Computed values

According to PW91, HfO4Sn (Cmmm, #65) has a total-energy difference E − E_P-4m2 of -53.69 meV/atom.
At the GGA-PBE level, M'-O4TaY shows a total-energy difference E − E_P-4m2 of -253.3 meV/atom.